DFT results

When orthorhombic Mo<sub>3</sub>Pd<sub>13</sub> (Amm2) is calculated with OFR2, the average DOS within approximately ±0.4 eV of the Fermi level is 0.922 states/eV per atom. We ran r²SCAN on a neutral Cu-on-Ga antisite (4-fold site) in tetragonal La<sub>2</sub>Cu<sub>4</sub>Ga<sub>3</sub>Sn (P-4m2) (supercell size: 30 atoms) and found that its average DOS within approximately ±0.4 eV of the Fermi level is 0.516 states/eV per atom. When a neutral Zr self-interstitial in trigonal Hf<sub>3</sub>ZrN<sub>2</sub> (P-3m1) (supercell size: 36 atoms) is calculated with r²SCAN, the average DOS within approximately ±0.4 eV of the Fermi level is 0.496 states/eV per atom. We ran r²SCAN on a neutral Ir-on-Ti antisite in tetragonal Ti<sub>2</sub>CrIr (P4/mmm) (supercell size: 32 atoms) (remark: doubtful: the cells may be in different spin or electronic states, so their differences needn't come from the stated change) and found that its average DOS within approximately ±0.4 eV of the Fermi level is 0.624 states/eV per atom and its net spin magnetic moment per cell is 6.283 μ_B. We ran HSE on tetragonal ZrS (P4/nmm) and found that its average DOS within approximately ±0.4 eV of the Fermi level is 0.486 states/eV per atom. When orthorhombic SrPdAuGa<sub>2</sub> (Cmme) is calculated with HSE (remark: doubtful: this method may have relaxed the cell to another structure than the given one), the average DOS within approximately ±0.4 eV of the Fermi level is 0.395 states/eV per atom. When S substituting for O in Hf2Zr2C3O (R-3m) (1 in 4) is calculated with HSEsol, the average DOS within approximately ±0.4 eV of the Fermi level is 0.257 states/eV per atom. Experimentally, MnGaGe (P4/nmm) has an ordered moment of 1.66 μB (Cu2Sb type, for Mn, M(I) site). When tetragonal MnGaGe (P4/nmm) is calculated with PBEsol+SOC, the average DOS within approximately ±0.4 eV of the Fermi level is 0.577 states/eV per atom, the maximum site-projected spin moment is 2.339 μ_B and the maximum on-site orbital magnetic moment (absolute value) is 0.025 μ_B. We ran r²SCAN on a W-on-Mo substitution in tetragonal MgMoIr<sub>2</sub> (P4/mmm) (1 in every 8 substituted) and found that its average DOS within approximately ±0.4 eV of the Fermi level is 0.530 states/eV per atom. We ran LDA on a neutral missing Ni atom in tetragonal ScRuNiSi<sub>2</sub> (I-4m2) (supercell size: 25 atoms) and found that its average DOS within approximately ±0.4 eV of the Fermi level is 0.546 states/eV per atom. We ran GGA-PBEsol on a neutral Ti vacancy in Ti2Co4Al3 (P-3m1) (36-atom cell) and found that its average DOS within approximately ±0.4 eV of the Fermi level is 0.652 states/eV per atom, its net spin magnetic moment per cell is 0.000 μ_B and its maximum site-projected spin moment is 0.000 μ_B. We ran r2SCAN+rVV10 on a Sn-on-vanadium substitution in trigonal VTe<sub>2</sub> (P-3m1) (1 in every 9 substituted) and found that its average DOS within approximately ±0.4 eV of the Fermi level is 0.679 states/eV per atom, its spin polarization P close to the Fermi level is 48.36 %, its net spin magnetic moment per cell is 11.97 μ_B and its maximum site-projected spin moment is 1.832 μ_B. When a Sn-on-Al substitution (next to 3 Ag and 9 Al) in rhombohedral AgCu<sub>3</sub>Al<sub>3</sub> (R3m) (doped with 8.33% tin) is calculated with LDA, the average DOS within approximately ±0.4 eV of the Fermi level is 0.299 states/eV per atom. When a Pb-on-Sb substitution in hexagonal SrPdSb (P6<sub>3</sub>/mmc) (1 in every 8 substituted) is calculated with BEEF-vdW, the average DOS within approximately ±0.4 eV of the Fermi level is 0.714 states/eV per atom. We ran HSE12s on an Ag-on-Pd substitution (site 1 of 2) in D022 VPd<sub>3</sub> (1 in every 24 substituted) and found that its average DOS within approximately ±0.4 eV of the Fermi level is 0.405 states/eV per atom, its spin polarization P close to the Fermi level is 3.25 % and its maximum site-projected spin moment is 2.212 μ_B. When hexagonal FeB (P-6m2) is calculated with SCAN+rVV10, the average DOS within approximately ±0.4 eV of the Fermi level is 0.405 states/eV per atom.